DFT results

When the dissociation of adsorbed CH2C(CH2)NCHCH into adsorbed CH2C(CH2)N and C2H2 on Ni/Si-terminated NiSi(010) (lattice parameters b < a < c) is calculated with r²SCAN+rVV10//rev-vdW-DF2 (remark: the same calculation in rev-vdW-DF2 missed its lab check), the activation energy from the adsorbed reactant is 0.81 eV.